Compound  Case  Method  Remark  Nuclear quadrupole coupling constant C_Q of ¹⁷O [MHz]
amorphous InGaZnO4 of low density (5.24 g/cm³)  O atom (bonded to 1 In and 2 Ga; 2.91 Å from the defect) at an O vacancy holding one H (charge +1; as H on metal; the missing O was bonded to 1 Ga and 2 Zn; nearest metals Ga at 1.9 Å, Zn at 2.1 Å, Zn at 2.2 Å, Zn at 3.0 Å and Ga at 3.0 Å)  HSE06 on r2SCAN geometries  such values missed their lab check; a learned potential made the glass; includes a lasting rearrangement of the glass  6.13